Computed values

1. single Rh adatom at a B-type step on Rh(111) with Sb in every other edge site: transition-state theory on RPBE with PBEsol's prefactor (remark: the same calculation in r2SCAN+rVV10 missed its lab check on barriers; the adatom is metastable, as it's lower once it enters or rearranges the surface; the added element's arrangement is assumed) jump rate per path parallel to the step at its foot, 25 °C 330 s⁻¹, jump rate per path parallel to the step at its foot, 100 °C 30000 s⁻¹, jump rate per path parallel to the step at its foot, 250 °C 5.1e+06 s⁻¹, jump rate per path parallel to the step at its foot, 400 °C 8.7e+07 s⁻¹
2. single Cu adatom at an A-type step on Cu(111) with In in every other edge site: transition-state theory on r2SCAN+rVV10 (remark: this method missed its lab check on barriers; the adatom is metastable, as it's lower once it enters or rearranges the surface; the added element's arrangement is assumed) jump rate per path parallel to the step at its foot, 25 °C 1.4e+07 s⁻¹, jump rate per path parallel to the step at its foot, 100 °C 1.7e+08 s⁻¹, jump rate per path parallel to the step at its foot, 250 °C 2.9e+09 s⁻¹, jump rate per path parallel to the step at its foot, 400 °C 1.4e+10 s⁻¹